DFT results

When hydroxylated monoclinic HfO2(001), with 7.6 bridging OH per nm², after replacing 0.9 OH per nm² by Cl (1.05 nm² cell) is calculated with HSE06//r2SCAN+rVV10, the E_vac(modified) − E_vac(unmodified), each relative to the potential deep in the slab is 0.34 eV. We ran HSE06//r2SCAN+rVV10 on initially bare anatase TiO2(101), after adsorbing 7.8 HBr per nm² (1.16 nm² cell) (remark: a rebuilt layer, which a real surface needn't reach) and found that its E_vac(modified) − E_vac(unmodified), each relative to the potential deep in the slab is 1.13 eV. When HF/Si(100) at a coverage of 3.4 HF per nm², starting from the clean p(2×2) buckled-dimer surface (1.18 nm² supercell) is calculated with rev-vdW-DF2//r2SCAN+rVV10 (remark: r2SCAN+rVV10 missed its lab check on level shifts), the E_vac(modified) − E_vac(unmodified), each relative to the potential deep in the slab is 0.43 eV. When initially clean, siloxane-terminated α-quartz SiO2(0001) with 1.4 O/nm² replaced by F (2 F per O) (1.44 nm² supercell) is calculated with HSE06//r2SCAN+rVV10, the E_vac(modified) − E_vac(unmodified), each relative to the potential deep in the slab is 0.15 eV. When AlN(10-10), with one NH2 on each top Al and one H on each top N, after adsorbing 8.6 HCl per nm² (0.93 nm² cell) is calculated with HSE06//r2SCAN+rVV10, the E_vac(modified) − E_vac(unmodified), each relative to the potential deep in the slab is 1.91 eV. We ran RPBE//r2SCAN+rVV10 on Si0.5Ge0.5(100)-(2×1), with one Cl on each dimer atom, after replacing 4.9 Cl per nm² by F (1.23 nm² cell) (remark: a rebuilt layer, which a real surface needn't reach; one random arrangement of the alloy; r2SCAN+rVV10 missed its lab check on level shifts) and found that its E_vac(modified) − E_vac(unmodified), each relative to the potential deep in the slab is -0.16 eV. We ran r2SCAN+rVV10 on initially bare β-Si3N4(10-10), after replacing 0.8 N per nm² by 3 F each (1.32 nm² cell) (remark: a rebuilt layer, which a real surface needn't reach) and found that its E_vac(modified) − E_vac(unmodified), each relative to the potential deep in the slab is 0.17 eV. We ran rev-vdW-DF2//r2SCAN+rVV10 on surface-hydroxylated m-ZrO2(-111) having 4.5 bridging hydroxyls (OH) per nm² and then taking up 0.8 HF/nm² (1.33 nm² supercell) (remark: a rebuilt layer, which a real surface needn't reach) and found that its E_vac(modified) − E_vac(unmodified), each relative to the potential deep in the slab is 0.09 eV. When hydroxylated wurtzite-structure ZnO(0001) with 5.6 bridging OH per nm², following replacement of 5.5 OH per nm² with Cl (1.08 nm² supercell) is calculated with r2SCAN+rVV10 (remark: the polar slab has an unscreened field), the E_vac(modified) − E_vac(unmodified), each relative to the potential deep in the slab is 3.11 eV. When InGaZnO4 (amorphous, OH-terminated, rearranged) with F substituted for OH at an areal density of 3.4 nm⁻² (1.16 nm² supercell) is calculated with r2SCAN+rVV10 (remark: one patch of a glass that a learned potential made), the E_vac(modified) − E_vac(unmodified), each relative to the potential deep in the slab is 0.94 eV. When OH-terminated β-Ga2O3(010) (5.8 terminal and 5.8 bridging groups per nm²) after exchange of 2.9 OH groups per nm² for chlorine (1.37 nm² supercell) is calculated with rev-vdW-DF2//r2SCAN+rVV10, the E_vac(modified) − E_vac(unmodified), each relative to the potential deep in the slab is 0.90 eV. When Al2O3 (amorphous, OH-terminated, rearranged) with Br substituted for OH at an areal density of 0.9 nm⁻² (1.11 nm² supercell) is calculated with HSE06//r2SCAN+rVV10 (remark: one patch of a glass that a learned potential made), the E_vac(modified) − E_vac(unmodified), each relative to the potential deep in the slab is 0.35 eV.